DFT results

At the LAK on r²SCAN geometries level, a Ga atom (bonded to 3 O and 1 H; to 4 O without the defect; 1.84 Å from the defect) at an O vacancy holding one H (charge -1; as H on metal; the missing O was bonded to 2 Ga and 1 Zn; nearest metals Ga at 1.8 Å, Ga at 1.9 Å, Zn at 2.4 Å, Zn at 3.1 Å and Zn at 3.3 Å) in low-density amorphous structure of InGaZnO4 at 5.24 grams per cubic centimetre (remark: such values missed their lab check; a learned potential made the glass; metals trap two of the electrons, and in HSE06 such forms are almost never as stable as charge +1) shows a C_Q (e²qQ/h) of ⁷¹Ga of 38.1 MHz.